When C<sub>10</sub>H<sub>4</sub>Br<sub>2</sub>N<sub>4</sub>S<sub>4</sub> in P2<sub>1</sub>/c (P = 3 GPa) is calculated with rVV10, the theoretical minimum direct band gap is 1.172 eV.